With PBEsol, we obtain for neutral antisite vanadium on the Cr sublattice in Cr2Mn3V4 in P-3m1 (36-atom supercell) a N(E) within ~0.4 eV of E_F of 0.718 states/eV per atom.
With HSE06, we obtain for Ta2WN3 in P3 a N(E) within ~0.4 eV of E_F of 0.306 states/eV per atom.
With HSEsol, we obtain for Ru substituting for Ag in Ag in Fm-3m (1 in 27) (remark: doubtful) a N(E) within ~0.4 eV of E_F of 0.275 states/eV per atom.
Calculations on HfIn7Bi8 in C2 (close pair) with r2SCAN yield a N(E) within ~0.4 eV of E_F of 0.461 states/eV per atom.